Computed values

| Crystal | Symmetry | Case | Theory | Remark | Result | lab value |
|---|---|---|---|---|---|---|
| NiAs-type MgTe | - | point defect Au_Mg, on 1 of 24 sublattice sites | HSE06 | - | theoretical widest gap near the Fermi level 1.130 eV; theoretical gap between filled and empty levels 0.000 eV | undoped MgTe (phase not stated): band gap 3.49 eV |
| CuWO4 | P2_1/c, #14 | - | r²SCAN | not the ground state | energy of formation -1.70 eV per atom | CuWO4 (P-1): formation enthalpy -1105 kJ/mol (298 K) |
| VSn | I4/mmm | (110) surface, 9.0 Å film | GGA-PBEsol | - | surface energy 1.39 J/m² | - |
| ZrSnSe4 | P2_1/m, #11 | two-dimensional (2D) nanosheet, 1-layer slab | r²SCAN+D3(BJ) | - | ionization potential 6.20 eV | - |
| Ca2LaAl9 | R-3m, #166 | point defect Sr_La, on 1 of 4 sublattice sites | GGA-PBEsol | - | substitution energy 0.81 eV | - |
| RuCuAl3 | I4mm, #107 | neutral point defect V_Cu, supercell size: 25 atoms, reference: pure elements | r²SCAN | - | defect formation energy 0.75 eV | - |
| β-MoGe2 | - | point defect La_Mo, on 1 of 9 sublattice sites | HSE06 | - | substitution energy 3.04 eV | - |
| CrCo5 | Cm, #8 | - | r²SCAN | doubtful | bulk modulus 176 GPa | - |